{"compound": "HfZrCuSi4", "system": "(001)-oriented slab, thickness t ≈ 7 Å (ordered-cell indices), Ag substitution at the outermost Cu sites", "method": "GGA-PBEsol", "density of states within about 0.2 eV of the Fermi energy [states/eV per atom]": 0.408}
{"compound": "CaMg6Zn6", "space_group": "P6/mmm", "system": "(10-11) surface, 4.2 Å film", "method": "HSE", "density of states within about 0.2 eV of the Fermi energy [states/eV per atom]": 0.426}
{"compound": "BaSrPtZn", "space_group": "R3m", "system": "(11-20) surface, 8.9 Å film", "method": "rMS-RPBEl", "density of states within about 0.2 eV of the Fermi energy [states/eV per atom]": 0.512}
{"compound": "Fr3As", "space_group": "P63/mmc", "system": "(0001) surface, 17.0 Å film", "method": "v2-sregTM", "density of states within about 0.2 eV of the Fermi energy [states/eV per atom]": 0.784}
{"compound": "(100) SrRuRhP2 surface", "space_group": "I-4m2, #119", "system": "5.9 Å thick film", "method": "HSE", "density of states within about 0.2 eV of the Fermi energy [states/eV per atom]": 0.458}
{"compound": "(001) Cs2HgBr surface", "space_group": "Cmcm, #63", "system": "7.7 Å thick film", "method": "r²SCAN", "remark": "doubtful", "density of states within about 0.2 eV of the Fermi energy [states/eV per atom]": 0.362}
{"compound": "VTe5", "space_group": "Cmcm, #63", "system": "two-dimensional structure, number of layers: 1", "method": "GGA-PBEsol", "density of states within about 0.2 eV of the Fermi energy [states/eV per atom]": 0.227, "maximum spin magnetic moment on a single atom [μ_B]": 1.173}
{"compound": "HfZrCoAs", "space_group": "P21/m", "system": "(001) surface, 14.0 Å film", "method": "HSE", "density of states within about 0.2 eV of the Fermi energy [states/eV per atom]": 0.463}
{"compound": "(11-20) CaCu2As2 surface", "space_group": "P-3m1, #164", "system": "6.0 Å thick film", "method": "r²SCAN", "density of states within about 0.2 eV of the Fermi energy [states/eV per atom]": 0.725}
{"compound": "Ca2PdAu", "system": "(110)-oriented slab, ≈10 Å thick, Ca → Sc substitution at the outermost Ca sites", "method": "GGA-PBEsol", "density of states within about 0.2 eV of the Fermi energy [states/eV per atom]": 0.828}
{"compound": "(10-10) ZrNi3Zn2 surface", "space_group": "P-3m1, #164", "system": "7.2 Å thick film", "method": "HSE", "density of states within about 0.2 eV of the Fermi energy [states/eV per atom]": 0.359}
{"compound": "Nb2W3Mo4", "space_group": "P-3m1, #164", "method": "rev-vdW-DF2", "density of states within about 0.2 eV of the Fermi energy [states/eV per atom]": 0.500}
{"compound": "Sn4PSe3", "space_group": "I4/mmm, #139", "method": "GGA-PBEsol", "density of states within about 0.2 eV of the Fermi energy [states/eV per atom]": 0.414, "modulus of rigidity (Hill average) [GPa]": 26.72, "modulus of elasticity (Hill average) [GPa]": 69.89, "elastic stiffness coefficient c11 [GPa]": 142.1, "elastic stiffness coefficient c12 [GPa]": 28.18, "elastic stiffness coefficient c13 [GPa]": 19.20}
{"compound": "(11-20) SrPtAs surface", "space_group": "P-6m2, #187", "system": "8.5 Å thick film", "method": "HSE", "density of states within about 0.2 eV of the Fermi energy [states/eV per atom]": 0.557}
{"compound": "(100) WMnNi2 surface", "space_group": "I4/mmm, #139", "system": "3.5 Å thick film", "method": "r²SCAN", "density of states within about 0.2 eV of the Fermi energy [states/eV per atom]": 0.883, "spin polarization around the Fermi energy [%]": -19.66, "maximum spin magnetic moment on a single atom [μ_B]": 3.889}
{"compound": "WPt3Cu2", "space_group": "P4/mmm", "system": "(101) surface, 10.7 Å film", "method": "r²SCAN", "density of states within about 0.2 eV of the Fermi energy [states/eV per atom]": 0.595}
{"compound": "TaSn2", "space_group": "P6222", "method": "LDA", "density of states within about 0.2 eV of the Fermi energy [states/eV per atom]": 0.509}
{"compound": "(10-10) Zr3PtPd2Al3 surface", "space_group": "P-62m, #189", "system": "17.9 Å thick film", "method": "HISS", "density of states within about 0.2 eV of the Fermi energy [states/eV per atom]": 0.464}
{"compound": "(110) Sc4AuGa3 surface", "space_group": "P4/mmm, #123", "system": "4.7 Å thick film", "method": "HSE", "density of states within about 0.2 eV of the Fermi energy [states/eV per atom]": 0.798}
{"compound": "(11-20) ZrNiGe surface", "space_group": "P6_3mc, #186", "system": "8.1 Å thick film", "method": "r²SCAN+rVV10", "density of states within about 0.2 eV of the Fermi energy [states/eV per atom]": 0.522}
{"compound": "(10-10) Mn2Ge surface", "space_group": "P6_3/mmc, #194", "system": "14.2 Å thick film", "method": "LDA", "density of states within about 0.2 eV of the Fermi energy [states/eV per atom]": 1.143, "spin polarization around the Fermi energy [%]": -7.25, "maximum spin magnetic moment on a single atom [μ_B]": 3.196}
{"compound": "TiNb3Ga2", "system": "(010)-oriented slab, thickness t ≈ 13 Å (ordered-cell indices), In substitution at the outermost Ga sites", "method": "BEEF-vdW", "density of states within about 0.2 eV of the Fermi energy [states/eV per atom]": 0.958}
{"compound": "(110) Nb2MnPd surface", "space_group": "P4/mmm, #123", "system": "4.1 Å thick film", "method": "BLYP", "density of states within about 0.2 eV of the Fermi energy [states/eV per atom]": 1.077}
{"compound": "LaIr2In2", "space_group": "I4/mmm", "system": "(100) surface, 4.3 Å film", "method": "BEEF-vdW", "density of states within about 0.2 eV of the Fermi energy [states/eV per atom]": 0.547}